Simulation summary

crystal	theory	work of separation per unit area [J/m2]	shortest film–substrate distance [Å]	interface dipole potential step ΔV [eV]
Fm-3m SrF2(111)/F-43m BeTe(111)B interface, coincidence cell 2	r2SCAN+rVV10	0.806	1.50	-1.26